Simulation summary

When rhombohedral N2SiZn (R3m, no. 160) is calculated with GGA-PBE, the mean electron effective mass is 0.23 m_e.
When tetragonal MoO8Pb2W (I-4, no. 82) is calculated with r²SCAN, the mean electron effective mass is 1.17 m_e.
When rhombohedral AlO3Sc (R3c, no. 161) is calculated with GGA-PBEsol (remark: doubtful), the mean electron effective mass is 2.86 m_e.
We ran GGA-PBEsol on monoclinic GeO8Si2Sn (C2, no. 5) and found that its mean electron effective mass is 0.60 m_e.
When tetragonal BaCaMo2O8 (I-4, no. 82) is calculated with r²SCAN (remark: doubtful), the mean electron effective mass is 2.47 m_e.
We ran LDA on a freestanding sheet of orthorhombic GeSe2Sn (Pmc2_1, no. 26) (2L) and found that its mean electron effective mass is 0.42 m_e.
We ran LDA on trigonal Cl3I3PbTi (P3, no. 143) (remark: doubtful) and found that its mean electron effective mass is 4.58 m_e.
We ran PBE+D3(BJ) on monoclinic Mo3SSe4Te (Cm, no. 8) (remark: doubtful) and found that its mean electron effective mass is 0.58 m_e.
We ran LDA on GeBi2Te4 (R3m) (remark: doubtful) and found that its mean electron effective mass is 0.12 m_e.
When a freestanding sheet of orthorhombic AsGeSe (Pnna, no. 52) (3L) is calculated with PBE+D3(BJ), the mean electron effective mass is 0.48 m_e.
When AlGaV2Se8 (C2) is calculated with r²SCAN, the mean electron effective mass is 0.64 m_e.
We ran GGA-PBE on La4HfTi3O14 (R-3m) (remark: doubtful) and found that its mean electron effective mass is 1.12 m_e.
When hexagonal MoTe2 is calculated with LDA, the mean electron effective mass is 0.48 m_e.
We ran rev-vdW-DF2 on a freestanding sheet of monoclinic GeS3Se3Sn2 (Cm, no. 8) (2L) and found that its mean electron effective mass is 0.34 m_e.
We ran r2SCAN+D3(BJ) on monoclinic HfS2Se2Zr (Cm, no. 8) (remark: doubtful) and found that its mean electron effective mass is 0.59 m_e.
We ran WC on trigonal LaLuO6Y2 (P3m1, no. 156) (remark: doubtful) and found that its mean electron effective mass is 1.66 m_e.